An O atom (bonded to 2 In and 1 Ga; 2.86 Å from the defect) at interstitial H (charge +1; as a hydroxyl; nearest metals Zn at 2.5 Å, Ga at 2.5 Å, In at 2.6 Å, In at 3.4 Å and In at 3.4 Å) in amorphous InGaZnO4 was studied in r2SCAN (remark: such values missed their lab check; a learned potential made the glass), where its C_Q(¹⁷O) equals 3.86 MHz and its electric field gradient asymmetry parameter equals 0.16.